Computed values

Crystal; System; Method; Remark; Second-order elastic constant C11 [GPa]; Second-order elastic constant C22 [GPa]; Second-order elastic constant C33 [GPa]; Second-order elastic constant C23 [GPa]; Second-order elastic constant C13 [GPa]; Second-order elastic constant C12 [GPa]
polar orthorhombic (Pca21) Hf0.5Zr0.5O2 with La on 6.25% of the cation sites and P on 6.25% of the cation sites; stress-free, one quasi-random Hf14Zr14La2P2O64 cell, single domain, axis 1 the long one and 3 along the polarization as counted from fluorite; LDA; "not checked against measurements; the polar phase is strongly distorted; a more distorted form of the stress-free polar phase is lower"; 270; 304; 374; 118; 117; 124